Simulation summary

compound & system & theory & remark & change in adsorption energy from the clean surface (positive if weaker) [eV] \\
\hline
Mo(N(CH3)2)4 adsorbed on Mo(321) pre-covered by 10.8 H atoms nm⁻² & 1.67 nm² surface supercell & rev-vdW-DF2 & this method missed its lab check on clean surfaces; an adsorbed state may be short-lived & 1.40 \\
SiH3CH3 adsorbed on Si-terminated CoSi2(111) precovered with 3.4 acac per nm² & 1.49 nm² cell, acac: acetylacetonate & optB88-vdW//rev-vdW-DF2 & the same calculation in rev-vdW-DF2 missed its lab check on clean surfaces; the surface itself rearranges; the layer has a lower arrangement that the search missed; the clean surface's cell may differ in width & 0.61 \\
Al(CH3)2 adsorbed on Al-terminated θ-CuAl2(001) precovered with 2.2 Me-amd per nm² & 1.83 nm² cell, Me-amd: N,N'-dimethylacetamidinate & rev-vdW-DF2 & this method missed its lab check on clean surfaces; the layer has a lower arrangement that the search missed; the clean surface's cell may differ in width & -0.24 \\
Ir(cod)Cp adsorbed on Ir(111) precovered with 5.6 NH per nm² & 1.61 nm² cell, cod: 1,5-cyclooctadiene & r²SCAN+rVV10//rev-vdW-DF2 & the same calculation in rev-vdW-DF2 missed its lab check on clean surfaces; the layer has a lower arrangement that the search missed; the search may have missed a lower arrangement of the layer; it binds differently on the clean surface & 0.29 \\
IrCl(CO)3 adsorbed on Si-terminated IrSi(011) (b < a < c) precovered with 10.2 H nm⁻² & 1.57 nm² surface supercell & optB88-vdW//rev-vdW-DF2 & the same calculation in rev-vdW-DF2 missed its lab check on clean surfaces; the layer rearranges into a higher form than its reference, and a lower one may exist; an adsorbed state may be short-lived; it may split as it lands & 0.99 \\
AlH3(N(CH3)3) adsorbed on Al/Rh-terminated RhAl(110) precovered with 15.8 Al per nm² & 1.01 nm² surface supercell & optB88-vdW//rev-vdW-DF2 & the same calculation in rev-vdW-DF2 missed its lab check on clean surfaces; the surface itself rearranges; an adsorbed state may be short-lived; it may split as it lands & 1.65 \\
SiH3SiH2SiH2 adsorbed on Si-terminated NiSi2(111) precovered with 5.2 CH2CHCH2 per nm² & 1.15 nm² cell & rev-vdW-DF2 & this method missed its lab check on clean surfaces; the surface itself rearranges; an adsorbed state may be short-lived; the layer has a lower arrangement that the search missed; the search may have missed a lower arrangement of the layer & 0.90 \\
SiH3N(CH3)2 on Si-precovered (14.4 Si/nm²) Ru/Si-terminated CsCl-type RuSi(110) & 0.97 nm² surface supercell & RPBE//rev-vdW-DF2 & the same calculation in rev-vdW-DF2 missed its lab check on clean surfaces; it may split as it lands; it binds differently on the clean surface & 1.18 \\
MoO2Br2* on Mo3Si(110) (Si-terminated) with 14.8 H per nm² pre-adsorbed & 1.35 nm² surface supercell & r²SCAN+rVV10//rev-vdW-DF2 & the same calculation in rev-vdW-DF2 missed its lab check on clean surfaces; the layer rearranges into a higher form than its reference, and a lower one may exist; it may split as it lands & -0.07 \\
BH2 on Rh(211) precovered with C5HF6O2 (hfac) at 1.7 per nm² & 1.78 nm² cell, hfac: hexafluoroacetylacetonate & optB88-vdW//rev-vdW-DF2 & the same calculation in rev-vdW-DF2 missed its lab check on clean surfaces; the layer has a lower arrangement that the search missed; the search may have missed a lower arrangement of the layer; the clean surface's cell may differ in width & 0.08 \\
Mo((CH3)3CN)2(N(CH3)2)2 adsorbed on Si-terminated tetragonal MoSi2(112) precovered with 3.6 I per nm² & 1.65 nm² surface supercell & optB88-vdW//rev-vdW-DF2 & the same calculation in rev-vdW-DF2 missed its lab check on clean surfaces; it binds differently on the clean surface & 0.40 \\
NH2 adsorbed on Ru(10-15) precovered with p-cymene at 0.6 molecules per nm² & 1.69 nm² cell, cymene: p-cymene & RPBE//rev-vdW-DF2 & the same calculation in rev-vdW-DF2 missed its lab check on clean surfaces; the search may have missed a lower arrangement of the layer; the clean surface's cell may differ in width & 0.11 \\
Ti(N(CH3)2)4 adsorbed on Si-terminated C54-TiSi2(111) precovered with 5.5 I per nm² & 1.82 nm² surface supercell & rev-vdW-DF2 & this method missed its lab check on clean surfaces; the clean surface was searched harder than the layer; it binds differently on the clean surface & 1.13 \\
SiH3N(CH3)2 adsorbed on Si-terminated NbSi2(10-12) precovered with 3.9 CH3O per nm² & 1.53 nm² cell & RPBE//rev-vdW-DF2 & the same calculation in rev-vdW-DF2 missed its lab check on clean surfaces; an adsorbed state may be short-lived; it may split as it lands & 0.54 \\
IrF6 adsorbed on the (110) face of IrAl terminated by both aluminum and iridium and already bearing 15.6 iridium adatoms per square nanometer & 1.02 nm² surface supercell & optB88-vdW//rev-vdW-DF2 & the same calculation in rev-vdW-DF2 missed its lab check on clean surfaces; the surface itself rearranges; an adsorbed state may be short-lived; it may split as it lands & 1.97 \\
AlH(CH3)2 adsorbed on Al/Co-terminated CoAl(110) precovered with 14.3 Al per nm² & 0.91 nm² cell & rev-vdW-DF2 & this method missed its lab check on clean surfaces; it may split as it lands; an adsorbed state may be short-lived & 0.82 \\
SiH3CH3 adsorbed on Si-terminated PtSi(011) (axes b < a < c) precovered with 7.6 F per nm² & 1.58 nm² cell & r²SCAN+rVV10//rev-vdW-DF2 & the same calculation in rev-vdW-DF2 missed its lab check on clean surfaces; the surface itself rearranges; the layer rearranges into a lower form than its reference; it may split as it lands; the layer has a lower arrangement that the search missed; may include a further rebuilding of the surface; it binds differently on the clean surface & -0.25 \\
Al(CH3CH(CH2)CH3)3 adsorbed on Al-terminated RuAl(100) precovered with 13.6 O per nm² & 1.61 nm² cell & optB88-vdW//rev-vdW-DF2 & the same calculation in rev-vdW-DF2 missed its lab check on clean surfaces; the surface itself rearranges; the layer rearranges into a lower form than its reference; an adsorbed state may be short-lived; the search may have missed a lower arrangement of the layer; may include a further rebuilding of the surface; the clean surface was searched harder than the layer; it binds differently on the clean surface & -0.09 \\
SiH3Cl adsorbed on Si-terminated MnP-structured RhSi(011) (b < a < c) precovered with 8.8 Cl nm⁻² & 1.58 nm² surface supercell & r²SCAN+rVV10//rev-vdW-DF2 & the same calculation in rev-vdW-DF2 missed its lab check on clean surfaces; an adsorbed state may be short-lived; it binds differently on the clean surface & 0.39 \\
WOCl4 adsorbed on Si-terminated tetragonal WSi2(112) precovered with 6.4 Cl per nm² & 1.24 nm² cell & optB88-vdW//rev-vdW-DF2 & the same calculation in rev-vdW-DF2 missed its lab check on clean surfaces; the surface itself rearranges; an adsorbed state may be short-lived; the layer has a lower arrangement that the search missed; may include a further rebuilding of the surface; the clean surface was searched harder than the layer; it binds differently on the clean surface & 1.71 \\
Al(CH3)2 adsorbed on the Al/Ni-terminated (110) surface of NiAl precovered with 1.2 iPr-dad per nm² & 1.64 nm² cell, iPr-dad: 1,4-diisopropyl-1,4-diazabutadiene & rev-vdW-DF2 & this method missed its lab check on clean surfaces; the clean surface's cell may differ in width & -0.11 \\
SiHI2 adsorbed on Ni-terminated δ-Ni2Si(100) (axes b < a < c) precovered with 13.4 Si per nm² & 1.05 nm² cell & optB88-vdW//rev-vdW-DF2 & the same calculation in rev-vdW-DF2 missed its lab check on clean surfaces; the surface itself rearranges; an adsorbed state may be short-lived & 1.04 \\
atomic Cl adsorbed on Ni/Si-terminated NiSi(111) precovered with 1.9 Me-amd per nm² & 1.54 nm² cell, Me-amd: N,N'-dimethylacetamidinate & rev-vdW-DF2 & this method missed its lab check on clean surfaces; the layer rearranges into a higher form than its reference, and a lower one may exist; the search may have missed a lower arrangement of the layer; the clean surface's cell may differ in width & 0.12 \\
Co(iPr-amd)2 adsorbed on Co/Si-terminated CoSi(100) precovered with 20.5 Co per nm² & 1.56 nm² cell, iPr-amd: N,N'-diisopropylacetamidinate & RPBE//rev-vdW-DF2 & the same calculation in rev-vdW-DF2 missed its lab check on clean surfaces; may include the slab's own magnetism; close to its periodic image, so may depend on the cell's size; may be bound too weakly, as this method favours another spin & -0.23 \\